First-principles data

## BaAgBiCl6 (P-31c)
r²SCAN+rVV10 results
Cl NQCC (absolute value): 20.8 MHz
highest NQR transition frequency for Cl: 10.9 MHz

## Sc4Ni2Ga5 (P2/m, no. 10)
DFT-r2SCAN results
interband contribution to ε_2 at 0.5 eV: 97
interband contribution to ε_2 at 0.75 eV: 55
interband contribution to ε_2 at 1 eV: 39
interband contribution to ε_2 at 1.25 eV: 30
interband contribution to ε_2 at 1.5 eV: 22
interband contribution to ε_2 at 2 eV: 15

## Ca3Te2Se (Immm, no. 71)
r²SCAN+rVV10 results
shear modulus: 30.0 GPa
Young's modulus: 73.7 GPa
transverse contraction ratio: 0.23
density: 4.21 g/cm^3
bulk modulus under hydrostatic loading: 44.9 GPa
elastic anisotropy (universal index): 0.48

## Na4ThW4O16 (I41/a)
DFT-r2SCAN results
electron effective mass: 6.10 mₑ

## Cs2NaTiOF5 (I4mm, no. 107)
DFT-HSE06 results
calculated lowest direct bandgap: 5.94 eV
calculated energy gap including spin-orbit interaction: 5.92 eV

## NaRhF5 (C2/c, no. 15)
DFT-r2SCAN results
effective electron mass in the a direction: 11 mₑ
effective electron mass in the b direction: 19 mₑ

## Sc7Rh2Se2 (Imm2, no. 44)
DFT-r2SCAN results
remark: metallic, and in good metals electrons carry most of the heat
ratio of bulk to shear moduli (K/G): 2.20
longitudinal elastic wave velocity (v_l): 5.32 km s⁻¹
transverse wave speed c_T: 2.83 km s⁻¹
mean sound speed: 3.16 km s⁻¹
Debye temperature θ_D: 346 K
κ_L,min: 0.82 W/m-K

## Ag2HfF6 (P-62m, no. 189)
DFT-HSE06 results
calculated lowest direct bandgap: 4.59 eV
calculated energy gap including spin-orbit interaction: 4.34 eV
calculated E_g^dir (with SOC): 4.38 eV